Computed values

[PBEsol] GeSi2O6 (#21), +3% biaxial strain in the (001) plane: atomic volume = 15 A^3/atom
[PBE] HgZnSeTe (#25): atomic volume = 30 A^3/atom